r2SCAN+rVV10 with HSE06 band edges gives a film of rhombohedral Th3N4(0001) on cubic SrTiO3(100) a valence offset (film less substrate) of 1.67 eV and a conduction offset (film less substrate) of 0.567 eV.
r2SCAN+rVV10 gives orthorhombic Rb2PtS2(011) grown on trigonal La2O3(01-11), lattice match 2 a work of separation of 0.399 J/m², a shortest distance across of 2.74 Å and an interface dipole of -0.739 eV.
r2SCAN+rVV10 gives trigonal Tm2O2S(0001) grown on hexagonal MoSe2(0001) a work of separation of 0.381 J/m², a shortest distance across of 3.16 Å and an interface dipole of 0.0417 eV.
r²SCAN gives germanium in aluminum at 600 K a free energy of segregation to grain boundaries of -0.370 eV, a segregation energy at the deepest site of -0.427 eV and a volume added per dissolved atom of 1.99 Å³.
r2SCAN+rVV10 predicts that β-Ta2N(10-10) grown on fcc Cu(110), lattice match 4 has a work of separation of 3.28 J/m², a shortest distance across of 2.00 Å and a contact potential of -0.287 eV.
a dielectric-dependent hybrid + SOC gives the interface of BaTiO3 with K0.5Na0.5NbO3 (substrate: SrTiO3(001)) (remark: this method failed a lab check: barrier for electrons) an electron barrier from the first layer into the second of -0.428 eV.
r2SCAN+rVV10 with HSE06 band edges predicts that P4/mbm V3B2(201) on F-43m AlAs(110) (remark: this method failed a lab check: a barrier's change between two metals on one substrate) has an electron barrier of 0.731 eV and a hole barrier of 1.25 eV.
r2SCAN+rVV10 with HSE06 band edges predicts that a film of rhombohedral CdCN2(01-12) on orthorhombic AlGaN2(100) [wurtzite (11-20)] has a valence offset (film less substrate) of 0.227 eV and a conduction offset (film less substrate) of -0.564 eV.
HSE06 predicts that KY(CO3)2 (C2/c) has a calculated band gap of 6.19 eV.
r2SCAN+rVV10 with HSE06 band edges gives P63mc CdS(11-20) on Pmn21 AgCd2GaS4(100), fit 2 a valence offset (film less substrate) of -0.192 eV and a conduction offset (film less substrate) of -0.227 eV.
r2SCAN+rVV10 predicts that trigonal La2O3(0001) grown on cubic Ag2O(100) has a work of separation of 1.00 J/m², a shortest distance across of 2.13 Å and an interface dipole of 0.181 eV.
r2SCAN+rVV10 predicts that hexagonal NaO(10-10) grown on cubic SrO(100) has a work of separation of 0.991 J/m², a shortest distance across of 2.27 Å and an interface dipole of -0.634 eV.